Task: estimate the r2SCAN+rVV10 result for the reaction Si-O + H2 → Si-H + H-O of one molecule with one Si-O bond in non-crystalline Al₂SiO₅ (for a representative 1.62 Å bond between the Si under attack (bound to 5 O) and the leaving-group O (bound to 1 Si and 2 Al, at 93° and 132° to the bond)) (remark: a learned potential made the glass; other bonds change too; rough, as the saddle's unstable mode wasn't resolved; the attacked bond doesn't fully break).
Answer: zero-point correction to the transition-state energy (relative to the free gas and the empty glass) 0.21 eV

Task: estimate the r2SCAN+rVV10 result for the reaction B-N + CH3OH → B-OCH3 + H-N of one molecule with one B-N bond in amorphous SiBCN containing 8 atomic percent hydrogen (modeled as Si₂₈B₂₄N₅₄C₈H₁₀) (single 1.45 Å bond chosen for low ETS, 3 N around the attacked B, 1 H and 2 B around the leaving N, whose other bonds make 104° and 118° with this one) (remark: the glass is a bond-switching model; this glass's gap and easiest reactions may be those of defects; the attacked bond doesn't fully break).
Answer: zero-point correction to the transition-state energy (relative to the free gas and the empty glass) 0.00 eV and zero-point correction to the reaction energy (from the free gas and the empty glass) 0.13 eV